We ran hybrid DFT (HSE06) on SrPtCuZn [R3m] and found that its average DOS within approximately ±0.2 eV of the Fermi level is 0.349 states/eV per atom and its mean Fermi velocity ⟨vF⟩ is 7.057 10⁵ m/s.

We ran DFT-LDA on Ca2HfZrSb4 [P2/m] and found that its average DOS within approximately ±0.4 eV of the Fermi level is 0.281 states/eV per atom.

We ran DFT (PBEsol) on CaInGe [#12] (remark: without LO-TO splitting) and found that its highest optical phonon frequency at Γ is 194 cm^-1.

We ran r2SCAN+D4 on pyroxene-type BiGaO₃ and found that its atomic volume is 13.7 Å^3/atom.